First-principles data

low-density amorphous InGaZnO4 (5.53 g/cm³), O atom (bonded to 3 In and 1 Zn; 3.68 Å from the defect) at an O vacancy (charge +2; the missing O was bonded to 3 In and 1 Ga; nearest metals Ga at 2.1 Å, In at 2.4 Å, In at 2.4 Å, In at 2.6 Å and In at 3.1 Å) | DFT-r2SCAN (remark: such values missed their lab check; a learned potential made the glass) | electric quadrupole coupling constant C_Q of the O-17 nucleus: -0.94 MHz | electric field gradient asymmetry parameter: 0.37